First-principles data

Within DFT (r2SCAN), Ti₅Zn₄Al (space group P4/mmm) is found to have a lattice constant a of 2.804 Å, a lattice constant c of 19.77 Å, a density of 5.638 g/cm³, a mean distance to the nearest neighbour of 2.786 Å and a mean distance from Al to its 12 nearest neighbours of 2.844 Å.
Within DFT (LDA), Ca₂RuH₆ (space group Fm3̄m) is found to have a volume of 9.7 Å³/atom.
Se substituting for N in Hf5BN4 (space group I4/m) (1 in 12) was studied in DFT-PBEsol, where its substitution energy equals 4.09 eV.
Within r2SCAN-L, Ti₈Ir₂Ga (space group C2/m) is found to have a calculated band gap of 0.00 eV.
Fe₁₁RuSi₂ (space group Cm) (small pair separation) was studied in SevenNet-l3i5 (machine-learned potential), where its interaction energy of the pair (negative for attraction) equals -0.915 eV.
the K₄OBr₂(100) surface (space group I4/mmm) (film 12.8 angstroms in thickness) was studied in PBEsol+D3, where its ionization energy equals 2.19 eV.
A cobalt atom occupying a gold lattice site (Co_Au) in CaYAuSeTe₂ (space group Cmcm) (1/6 substitution) was studied in DFT-PBEsol, where its net spin moment of the cell equals 2 μB and its largest spin moment on one atom equals 1.533 μB.
the Ta₂Co₂AlSb(110) surface (space group I4̄2d) (film 10.2 angstroms in thickness) was studied in SevenNet-l3i5 (machine-learned potential), where its surface energy equals 1.68 J/m2.
Within DFT-PBEsol, a (110) film of Ir₅CoAl₄ (~8 Å thick, outermost Co replaced by Rh) is found to have a mean distance to the nearest neighbour of 2.522 Å, a height between the outermost atoms of 6.685 Å and a distance from a replaced site to the nearest atom of the rest of the film of 2.614 Å.
The (010) surface of InAl4PAs4 (space group Cm) (8.1 Å film) was studied in rMS-RPBEl, where its calculated band gap equals 1.43 eV.
the Pb₂O₃(001) surface (space group P2₁/c) (film 10.8 angstroms in thickness) was studied in HISS, where its electron affinity equals 4.37 eV.
Within r2SCAN+rVV10, a chromium atom occupying a scandium lattice site (Cr_Sc) in YScO₃ (space group Pnma) (1/8 substitution) is found to have a net spin moment of the cell of 3 μB and a largest spin moment on one atom of 2.553 μB.
A sheet of TiBi (space group P4/nmm) (1 layer) was studied in rev-vdW-DF2 (remark: doubtful), where its work function equals 4.50 eV.
Within hybrid DFT (HSE06), Ru₄IrNiAl₄ (space group P4mm) is found to have a density of states within about 0.2 eV of the Fermi level of 0.418 states/eV per atom.
Within DFT (r2SCAN), the Mg₄ZnSn₃(110) surface (space group P4/mmm) (film 9.1 angstroms in thickness) is found to have a surface energy of 0.54 J/m2.
Mg2Ac4Ni2O11N (space group Pm) (far pair) was studied in DFT-PBEsol (remark: doubtful: the reference from which the result counts may be unsound), where its interaction energy of the pair (negative for attraction) equals -0.084 eV.
A tin atom occupying a titanium lattice site (Sn_Ti) in ordered Zr₀.₅Ti₀.₅Te₂ (space group P2/m) (1/4 substitution) was studied in MS1 (remark: doubtful: it includes the strain energy of another functional's geometry), where its substitution energy equals 2.24 eV.
the IrCo₂NiGa₄(101̄0) surface (space group R3̄m) (film 3.6 angstroms in thickness) was studied in DFT-PBEsol, where its work function equals 4.36 eV.
Within DFT-PBEsol, S substituting for Br (site 2 of 2) in Fr5AuBr4 (space group Fmmm) (1 in 12) (remark: doubtful: it relaxed to a cell whose proportions differ from the given one's by over 8%) is found to have a calculated widest gap near the Fermi level of 2.148 eV and a calculated gap between filled and empty levels of 0.000 eV.
Within MACE-MPA-0 (machine-learned potential), a neutral cadmium vacancy (V_Cd) (site 4 of 4) in Cd₄SnS₄Se (space group Cm) (30-site supercell, all Δμ = 0 relative to the elemental phases) is found to have a formation energy of 1.10 eV.
Within DFT-PBEsol, a scandium atom occupying a titanium lattice site (Sc_Ti) in Ti₂NbSi₂ (space group P4/mbm) (1/12 substitution) is found to have a density of states within about 0.4 eV of the Fermi level of 0.542 states/eV per atom.
A strontium atom occupying a lutetium lattice site (Sr_Lu) (site 2 of 3) in La₂YLu₃O₉ (space group P3m1) (1/9 substitution) was studied in DFT-PBEsol, where its net spin moment of the cell equals 1 μB and its largest spin moment on one atom equals 0.157 μB.
Within hybrid DFT (HSE06), Fr4IrO4 (space group C2/m) (remark: not the ground state; doubtful) is found to have a calculated widest gap near the Fermi level of 2.023 eV.
Within HSE06+D3(BJ), Sn substituting for Se (site 2 of 2) in 4Hb-TaSe2 (space group P63/mmc) (1 in 24) is found to have a density of states within about 0.4 eV of the Fermi level of 0.389 states/eV per atom.
Within hybrid DFT (HSE06), a tellurium atom occupying a sulfur lattice site (Te_S) in a sheet of InGeS₃ (x_Te = 4.17%) is found to have a height between the outermost atoms of 3.823 Å, a mean distance from the doped site to its nearest neighbour of 2.533 Å and a change in area per atom of 1.054 %.
the BaO(101̄0) surface (space group P6₃/mmc) (film 15.6 angstroms in thickness) was studied in hybrid DFT (HSE06), where its mean distance to the nearest neighbour equals 2.567 Å, its distance between the film's outermost nuclei equals 13.07 Å and its shortest distance between two atoms equals 2.526 Å.
Within EAM (force field), the Pd₄Au₃Al(100) surface (space group I4/mmm) (film 10.2 angstroms in thickness) is found to have a surface energy of 1.31 J/m2.
A lead atom occupying a zirconium lattice site (Pb_Zr) (14-fold site) in Zr₃AlN (space group Cmcm) (x_Pb = 5.56%) was studied in DFT-PBEsol, where its density of states within about 0.4 eV of the Fermi level equals 0.602 states/eV per atom.
A neutral selenium vacancy (V_Se) (site 1 of 3) in HfZrSe₃Te (space group P3̄m1) (36-site supercell, all Δμ = 0 relative to the elemental phases) was studied in MACE-MPA-0 (machine-learned potential) (remark: doubtful: it includes the strain energy of another functional's geometry), where its formation energy equals 2.95 eV.
Within SG4, the (001) surface of TaO2 (space group P21/c) (5.1 Å film) is found to have an electron affinity of 3.71 eV.
Within TASK, the CdInPS(112̄0) surface (space group R3m) (film 4.1 angstroms in thickness) is found to have an electron affinity of 2.71 eV.
Within DFT (r2SCAN), the CoPdSb₂(101̄0) surface (space group P3̄m1) (film 10.3 angstroms in thickness) is found to have a work function of 4.70 eV.